Calculated properties

With DFT (r2SCAN), we obtain for a neutral Mn vacancy in Sr4CaMn2O6S2 (P-4m2) (Mn-rich) a formation enthalpy of 3.42 eV.
With DFT (r2SCAN), we obtain for interstitial F neighboring a C atom occupying an O lattice site in monoclinic HfO₂ (remark: C_O–F_i can rearrange into a lower defect; F_i can rearrange into a lower defect) an E_bind (positive if bound) for (C_O-Fᵢ)⁰ from C_O⁺¹ + Fᵢ⁻¹ of 1.84 eV and an E_bind (positive if bound) for (C_O-Fᵢ)⁻³ from C_O⁻² + Fᵢ⁻¹ of -0.17 eV.
Calculations on a random alloy of Zr5Pt1.5Sb1.5 (P63/mcm) with DFT (r2SCAN) yield a cell volume per atom of 21.3 Å³ per atom.
With r2SCAN+rVV10, we obtain for RbTbSe₂(0001) (No. 166) (terminated by a half layer of Rb over Se, from the bulk band edges) (remark: The ionisation energy lies outside the usual range, so it may be wrong; 4f levels left out) an E_vac − E_VBM of 1.79 eV.
With DFT (r2SCAN), we obtain for a random alloy of Zr₀.₇₅Nb₂.₂₅Zn₃N (No. 227) a mixing energy per atom (ΔE_mix) of 2.0 meV atom⁻¹, an Ω (regular solution model) of 0.025 eV per shared site, a density of 7.99 g/cm^3 and an excess volume relative to Vegard's law of 0.4 %.
With hybrid DFT (HSE06), we obtain for Hf on In's site next to a vacancy of O in InGaZnO4 (P2/m) (an ordered alloy) a transition level ε(+1/+3) measured from the VBM of 2.47 eV and a transition level ε(+1/+3) measured down from the CBM of 0.51 eV.
Calculations on a Be atom occupying an In lattice site in cubic In₂O₃ with DFT (r2SCAN) yield a transition level ε(−1/0) measured from the VBM of 0.51 eV.
Calculations on FeSi-type OsSi(100) (No. 198) (terminated by Os over Si, from the bulk band edges) with hybrid DFT (HSE06) yield an electron affinity χ of 3.80 eV.
With DFT (r2SCAN), we obtain for a Si atom occupying a Ga lattice site neighboring a Cd atom occupying a Ga lattice site in α-GaN a minimum computed energy of the pair at 4.5 Å relative to the pair at its shortest separation (total charge 0) of 0.29 eV.
Calculations on a F atom occupying a Se lattice site in 2H-MoSe₂ (No. 194) with hybrid DFT (HSE06) yield a transition level ε(0/+1) measured from the VBM of 0.60 eV and a transition level ε(0/+1) measured down from the CBM of 0.81 eV.
With r2SCAN with HSE06 band edges, we obtain for a native O interstitial in Ge(SeO₃)₂ (No. 14) (in the growth that favours it most) (remark: further charges may be stable) a defect formation energy at mid-gap of 1.93 eV.
Calculations on Li on Sr's site in LiSr2(CN2)Br3 (Fd-3m) with r2SCAN with HSE06 band edges (remark: further charges may be stable) yield a 300 K emission peak width (FWHM) for capture of a CBM electron by the 0 charge state of 0.57 eV.